DFT results

PtCuAl3 in P3m1, Fe substituting for Pt, under +2% of biaxial strain in the (0001) plane, 1 in 9 by PBE → density of states N(E) averaged over approximately E$_F$ ± 0.4 eV 0.226 states/eV per atom
Ti2SiGe in Pmmm, Zn substituting for Si, 1 in 8 by PBEsol → density of states N(E) averaged over approximately E$_F$ ± 0.4 eV 0.632 states/eV per atom
fcc Pt, point defect N$_\text{i}$[0], supercell size: 27 atoms by PBEsol (remark: doubtful) → density of states N(E) averaged over approximately E$_F$ ± 0.4 eV 1.335 states/eV per atom
NbTa$_2$N$_3$ in P$\bar{6}$m2, point defect S$_\text{N}$ (next to 3 Nb and 3 Ta), 1-in-12 replacement by r²SCAN → density of states N(E) averaged over approximately E$_F$ ± 0.4 eV 0.101 states/eV per atom
TaS$_2$, point defect Sb$_\text{Ta}$ in a sheet, 1-in-12 replacement by PBEsol → density of states N(E) averaged over approximately E$_F$ ± 0.4 eV 0.408 states/eV per atom
rock-salt SiC in Fm-3m, Al substituting for Si, 3.7% Al by GFN1-xTB (tight binding) → density of states N(E) averaged over approximately E$_F$ ± 0.4 eV 0.102 states/eV per atom
LaY3Al8 in P-4m2, neutral La-on-Y antisite (next to 12 Al, 2 La and 2 Y), 24-atom cell by MS2 → density of states N(E) averaged over approximately E$_F$ ± 0.4 eV 0.491 states/eV per atom
Al$_2$Ti$_4$CN in P$\bar{3}$m1, point defect V$_\text{Al}$[0], supercell size: 32 atoms by PBE → density of states N(E) averaged over approximately E$_F$ ± 0.4 eV 0.554 states/eV per atom